Computed values

lead tin tetrafluoride in C222$_1$, In-on-Sn substitution (InSn), 1 in every 4 substituted | HSE06 (remark: doubtful) | calculated largest E$_g$ near the Fermi energy: 1.578 eV | net spin magnetic moment per cell: 1 Bohr magnetons; vs lab value: undoped PbSnF4 (fluorite, Fm-3m): band gap 3.5 eV (quenched to room temperature)